First-principles data

rhombohedral In3AlAs4 in R3m, V_As (q = 0) center (site 6 of 8), 48-atom cell, from the pure elements
functional: r2SCAN meta-GGA
remark: doubtful
E_form: 2.73 eV

monoclinic BaMg11Zn in C2/m, V_Ba (q = 0) center, 52-atom cell, from the pure elements
functional: DFT (PBEsol)
E_form: 2.75 eV

YPdAl5 in P4/mmm, neutral Pd-on-Al antisite (12-fold site), 28-atom cell, from the pure elements
functional: mBEEF
remark: doubtful: it includes the strain energy of another functional's geometry
E_form: -1.62 eV

triclinic WMo9Ge4Si2 in P1, V_Mo (q = 0) center (site 5 of 8), 32-atom cell, from the pure elements
functional: AM05
remark: doubtful: it includes the strain energy of another functional's geometry
E_form: 1.86 eV

tetragonal HfGeO4 in I41/amd, H_i (q = 0) center, 36-atom cell, from the pure elements
functional: r2SCAN meta-GGA
E_form: 2.26 eV

BaLaNiBiO6 in Cm, neutral Ba vacancy, 40-atom cell, from the pure elements
functional: SCAN+rVV10
remark: doubtful: it includes the strain energy of another functional's geometry
E_form: 8.07 eV

tetragonal CdHgS2 in I-42d, V_S (q = 0) center, 32-atom cell, from the pure elements
functional: r2SCAN meta-GGA
E_form: 1.90 eV

tetragonal Sr2MgAu4Ge3 in P-4m2, O_i (q = 0) center, 30-atom cell, from the pure elements
functional: r2SCAN meta-GGA
E_form: -2.94 eV

tetragonal La5Zn3 in P4/mmm, H_i (q = 0) center, 32-atom cell, Zn-rich
functional: DFT (PBEsol)
E_form: -0.84 eV

tetragonal SrCaTe4 in P4/nbm, Ca_Te (q = 0) center, 24-atom cell, from the pure elements
functional: PET-OMat-S (machine-learned potential)
E_form: -0.54 eV

orthorhombic Fe6PtNi5 in Cmmm, V_Fe (q = 0) center (next to 4 Fe, 6 Ni and 2 Pt), 36-atom cell, from the pure elements
functional: HSE06 hybrid DFT
remark: doubtful: it includes the strain energy of another functional's geometry
E_form: 1.21 eV

monoclinic Mg2Zn2Se3Te in Cm, V_Te (q = 0) center, 32-atom cell, from the pure elements
functional: HSE06 hybrid DFT
remark: doubtful: it includes the strain energy of another functional's geometry
E_form: 3.32 eV

tetragonal Sr4RuFe3O12 in P4/mmm, O_i (q = 0) center, 40-atom cell, from the pure elements
functional: r2SCAN+rVV10
E_form: 4.50 eV

rhombohedral AuSn3Te4 in R3m, Te_Sn (q = 0) center (site 1 of 3), 32-atom cell, from the pure elements
functional: DFT (PBEsol)
E_form: 0.78 eV

hexagonal Nb3CN2 in P-6m2, V_Nb (q = 0) center (site 3 of 3), 48-atom cell, from the pure elements
functional: DFT (PBEsol)
E_form: 4.44 eV

tetragonal La2Pt4Al3Si in P-4m2, Pt_i (q = 0) center, 30-atom cell, from the pure elements
functional: PET-OMAD-S (machine-learned potential)
E_form: 0.76 eV

AgAuS in P21/m, neutral S vacancy, 36-atom cell, from the pure elements
functional: DFT-LDA
remark: doubtful: it includes the strain energy of another functional's geometry
E_form: 2.68 eV

orthorhombic Ga7P3As4 in Imm2, V_As (q = 0) center (site 4 of 4), 28-atom cell, from the pure elements
functional: DFT (PBEsol)
E_form: 2.91 eV

tetragonal LaRh2B2N in I4/mmm, V_La (q = 0) center, 30-atom cell, from the pure elements
functional: HSE06 hybrid DFT
remark: doubtful: it includes the strain energy of another functional's geometry
E_form: 4.94 eV

tetragonal MgLa2Cu3Zn4 in P-4m2, Cu_Zn (q = 0) center (site 1 of 3), 40-atom cell, from the pure elements
functional: HSE06 hybrid DFT
remark: doubtful: it includes the strain energy of another functional's geometry
E_form: 0.31 eV

BaZn2Al in R-3m, neutral Al-on-Zn antisite, 32-atom cell, from the pure elements
functional: DFT (PBEsol)
E_form: 0.12 eV

tetragonal La2IrPt3Ga4 in P-4m2, H_i (q = 0) center, 30-atom cell, from the pure elements
functional: r2SCAN meta-GGA
E_form: 0.06 eV

Ba2Pt6BSb in R-3m, neutral Ba vacancy, 30-atom cell, from the pure elements
functional: DFT (PBEsol)
remark: doubtful: it relaxed to a cell whose proportions differ from the given one's by over 8%
E_form: 3.79 eV

tetragonal IrCoNi2Al4 in I4mm, Al_Ir (q = 0) center, 32-atom cell, from the pure elements
functional: BLYP
remark: doubtful: it includes the strain energy of another functional's geometry
E_form: 2.45 eV